| Crystal | Space group | Case | Functional | Mean outward displacement of first-shell atoms from the defect site [Å] | Maximum host-atom displacement [Å] |
|---|---|---|---|---|---|
| Ge7Si | R3m | Ge_Si^{0}, 32-atom cell | GGA-PBE | 0.038 | 0.044 |
| WTaC | P3m1 | V_Ta^{0}, 27-atom cell | r²SCAN | 0.030 | 0.078 |